{"formula": "tetragonal CaTiO3 perovskite", "case": "+0.75% shear, axes [100] and [001]", "xc": "DFT-LDA", "calculated E_gap [eV]": 2.26, "measured": "unstrained CaTiO3 (orthorhombic, Pnma): band gap 3.6 eV"}
{"formula": "ordered Sr0.5Ca0.5Sn0.75Ge0.25N", "sg": "Pm, No. 6", "xc": "HSE", "calculated E_gap [eV]": 0.00}
{"formula": "LaCuSb2O7Cl", "sg": "P4/mmm, No. 123", "case": "under an applied pressure of 3 GPa", "xc": "PBEsol+SOC", "calculated E_gap [eV]": 0.00}
{"formula": "MgZnSe2", "sg": "Cm", "xc": "mBJ", "calculated E_gap [eV]": 3.03}
{"formula": "Rb2ZnSnTe4", "sg": "I-42m, No. 121", "xc": "rMGGAC", "calculated E_gap [eV]": 1.61}
{"formula": "BaSrCdLaTe4", "sg": "Imma, No. 74", "case": "Imma-type order, 100% pairs of dissimilar atoms", "xc": "HSE", "calculated E_gap [eV]": 0.00}
{"formula": "InGa6As7", "sg": "R3m", "case": "-0.8% biaxial strain in the (0001) plane", "xc": "HSE", "calculated E_gap [eV]": 0.99}
{"formula": "stannite Ag2ZnSiSe4", "xc": "rev-vdW-DF2", "calculated E_gap [eV]": 0.28}
{"formula": "TiW2Al2", "sg": "P4/mbm, No. 127", "xc": "MS-B86bl", "calculated E_gap [eV]": 0.00}
{"formula": "chalcopyrite ZnSnP2", "case": "biaxially strained by +3% in the (110) plane, cell otherwise fixed", "xc": "PBE0", "calculated E_gap [eV]": 1.84, "measured": "unstrained ZnSnP2 (I-42d): band gap 1.66 eV"}
{"formula": "MoOs3", "sg": "Pmmn", "case": "+1.5% biaxial strain in the (100) plane", "xc": "HSE", "calculated E_gap [eV]": 0.00}
{"formula": "MoReS4", "sg": "P-3m1, No. 164", "xc": "r²SCAN", "calculated E_gap [eV]": 0.00}